SOGGA gives PtZnAg2 (space group P-6m2) a calculated band gap of 0.00 eV.

SG4 gives Hf2ZrS3Se3 (space group P3m1) (at 1 GPa) (remark: doubtful: the gap is so narrow that the bands may be crossed or inverted) a calculated smallest direct gap of 0.879 eV.